When monoclinic Ag2HgSiSe3S(11-1) (space group Cm) is calculated with r2SCAN+rVV10 (remark: perhaps lowered by a distortion), the surface energy is 0.41 J/m2.